Ti2MoB2 [P4/mbm] was studied in PBEsol, where its c33 equals 397.5 GPa, its c44 equals 167.8 GPa, its Poisson's ratio (Voigt–Reuss–Hill average) equals 0.216, its longitudinal wave speed cL in a polycrystal equals 8.450 km/s, its speed of sound (shear waves, polycrystal) equals 5.083 km/s and its θD from the mean sound velocity equals 747.8 K.
Within PBEsol, Zr2VC3 [P-3m1] is found to have a c33 of 482.5 GPa, a c44 of 195.1 GPa, a directionally averaged bare plasma frequency of 3.705 eV, an ωp (basal plane) of 3.474 eV, a ħω_p,c of 4.130 eV and a product of resistivity and electron mean free path, averaged over directions of 13.73 10⁻¹⁶ Ω m².